We ran SevenNet-0 (machine-learned potential) on YAuPb (#194) (remark: doubtful: it relaxed to a cell whose proportions differ from the given one's by over 8%) and found that its wavenumber of the lowest-lying optical phonon at the Brillouin zone centre (negative if imaginary) is -46.05 1/cm. When Ga6As3Sb2Bi (C2/m) is calculated with SevenNet-0 (machine-learned potential), the wavenumber of the lowest-lying optical phonon at the Brillouin zone centre (negative if imaginary) is -25.38 1/cm. We ran PBEsol on Ba2FeZnN (#123) (remark: not the ground state; doubtful) and found that its wavenumber of the lowest-lying optical phonon at the Brillouin zone centre (negative if imaginary) is 25.43 1/cm. When ZrCrSi4C6 (#25) is calculated with MACE-MPA-0 (machine-learned potential), the wavenumber of the lowest-lying optical phonon at the Brillouin zone centre (negative if imaginary) is 63.56 1/cm. We ran MACE-MPA-0 (machine-learned potential) on Y4Co3Pt (#123) and found that its wavenumber of the lowest-lying optical phonon at the Brillouin zone centre (negative if imaginary) is 79.76 1/cm. We ran r2SCAN+D3(BJ) on C4H12Br6O4Ta2 (#2) (pressurized to 1.5 GPa) and found that its wavenumber of the lowest-lying optical phonon at the Brillouin zone centre (negative if imaginary) is 34.47 1/cm. When Mn3FePb2F12 (#5) is calculated with SevenNet-l3i5 (machine-learned potential), the wavenumber of the lowest-lying optical phonon at the Brillouin zone centre (negative if imaginary) is 28.80 1/cm. We ran PET-MAD-S 1.6 (machine-learned potential) on SbB4P5 (#160) and found that its wavenumber of the lowest-lying optical phonon at the Brillouin zone centre (negative if imaginary) is 46.49 1/cm.